[HSE06] zircon-type ZrSiO4, Sr dopant on a Si site (remark: this charge state isn't settled): distance from the Sr atom to its nearest neighbour, O (charge +4) = 2.37 Å, displacement of the Sr atom from the lattice site (charge +4) = 1.08 Å, distance from the Sr atom to its nearest neighbour, O (charge +3) = 2.30 Å, displacement of the Sr atom from the lattice site (charge +3) = 0.96 Å, distance from the Sr atom to its nearest neighbour, O (charge +1) = 2.26 Å, displacement of the Sr atom from the lattice site (charge +1) = 0.81 Å
[HSE06] ferroelectric LiNbO3 in R3c, Sr on Li's site: distance from the Sr atom to its nearest neighbour, O (charge +1) = 2.28 Å, displacement of the Sr atom from the lattice site (charge +1) = 0.48 Å, distance from the Sr atom to its nearest neighbour, O (charge 0) = 2.28 Å, displacement of the Sr atom from the lattice site (charge 0) = 0.52 Å